Simulation summary

## Al5Ni2Rh2Ir in R3m
N12 results
electronic density of states near the Fermi level (within about 0.2 eV): 0.425 states/eV per atom

## Hf5YN6 in C2/m, neutral native N interstitial (N_i), 36 atoms per supercell
rMS-RPBEl results
electronic density of states near the Fermi level (within about 0.4 eV): 0.228 states/eV per atom

## Y2Ba2Ge2O in I4/mmm, P on the O site (PO), on 1 of 5 sublattice sites
r²SCAN results
substitution energy E_sub: 4.68 eV

## Ti2InN in R3m, neutral In vacancy, 28-atom cell, from the pure elements
r²SCAN results
energy of formation: 1.83 eV

## Al2Ga3P4Sb(010) surface in Imm2, film 7.9 angstroms in thickness
r²SCAN results
average nearest-neighbor distance: 2.368 Å
slab thickness between the outermost nuclei: 6.977 Å
closest atom–atom distance: 2.322 Å

## Fe3Ge in Fm-3m, Mn on the Ge site (MnGe), on 1 of 8 sublattice sites
r²SCAN+rVV10 results
electronic density of states near the Fermi level (within about 0.4 eV): 0.755 states/eV per atom
spin polarization around the Fermi energy: -46.19 %
M_tot per cell: 60.76 μB
maximum spin magnetic moment on a single atom: 3.151 μB

## SnPbSTe(010) surface in Cm, film 8.6 angstroms in thickness
HSE results
electron affinity χ: 3.49 eV

## Be25As2Te27 in Imm2, middle one of the dopant pairs
r²SCAN results
remark: doubtful
pair interaction energy E_int (negative values indicate attraction): -0.229 eV

## NiPdSr2As4 in Amm2
HISS results
electronic density of states near the Fermi level (within about 0.2 eV): 0.289 states/eV per atom

## BiGaSnTe in R3m
r²SCAN+D3(BJ) results
electronic density of states near the Fermi level (within about 0.4 eV): 0.084 states/eV per atom

## PtV2(110) surface in I4/mmm, film 9.3 angstroms in thickness
HSE12 results
remark: doubtful: it includes the strain energy of another functional's geometry
surface energy: 2.82 J/m2

## AgBS2, slab model of the (100) surface, roughly 13 angstroms thick, using the ordered phase's crystallographic axes
LDA results
IP: 5.86 eV

## HfZrTiNi4As4 in Pm
r²SCAN results
formation enthalpy: -0.82 eV atom⁻¹

## Sn2GeSiO8 in Imm2, neutral O vacancy (VO) (site 1 of 4), 36 atoms per supercell
DD-RSH-CAM results
calculated largest spacing between adjacent energy levels near the Fermi level: 3.838 eV
calculated E_LUMO − E_HOMO: 3.838 eV

## TaMo3S4Se4 in P1, Te substituting for Se (site 3 of 4), 1 in 8
rVV10 results
substitution energy E_sub: 0.65 eV

## Cu2SrSe2(10-11) surface in P-3m1, film 9.5 angstroms in thickness
r²SCAN results
electron affinity χ: 2.50 eV